Calculated properties

La3Si3Cl2 (C2/m), n-type carriers / r2SCAN + SOC (remark: The undoped crystal's own electrons and holes change the coefficient by 10 μV/K or more up to 10²¹ per cm³ at 300 K, up to 10²¹ at 600 K and up to 10²¹ at 900 K, and the second set's often at heavier doping and lower temperature too. Those values hang on the overlap, and on giving electrons and holes the same relaxation time. r2SCAN can close a real gap. HSE06 gives these bands no gap) / 600 K Seebeck coefficient when doped to 1e+18 carriers per cubic centimeter -15 μV K⁻¹ / 600 K Seebeck coefficient when doped to 1e+19 carriers per cubic centimeter -15 μV K⁻¹ / 600 K Seebeck coefficient when doped to 1e+20 carriers per cubic centimeter -14 μV K⁻¹
SrInAs (Pnma), n-type carriers / r2SCAN + SOC (remark: The undoped crystal's own electrons and holes change the coefficient by 10 μV/K or more up to 10²⁰ per cm³ at 300 K, up to 10²¹ at 600 K and up to 10²¹ at 900 K, and the second set's often at heavier doping and lower temperature too. Those values hang on the overlap, and on giving electrons and holes the same relaxation time. r2SCAN can close a real gap. HSE06 gives these bands no gap) / 600 K Seebeck coefficient when doped to 1e+19 carriers per cubic centimeter -7 μV K⁻¹
α-titanium aluminium carbide 312, n-type carriers / HSE06 + SOC / 600 K Seebeck coefficient when doped to 1e+21 carriers per cubic centimeter 5 μV K⁻¹
SrSnP (P4/nmm), electrons / HSE06 + SOC / 600 K Seebeck coefficient when doped to 1e+18 carriers per cubic centimeter -4 μV K⁻¹ / 600 K Seebeck coefficient when doped to 1e+19 carriers per cubic centimeter -4 μV K⁻¹